DFT results

derived from the RPA on formation and cohesion (on r2SCAN's orbitals) run on Sc₂Sn (P4/nmm) finished: compound E_f per Sn atom (RPA) = -1.96 eV
derived from the RPA on formation and cohesion (on r2SCAN's orbitals) run on Ti₂Sn (P6₃/mmc) finished: compound E_f per Sn atom (RPA) = -1.23 eV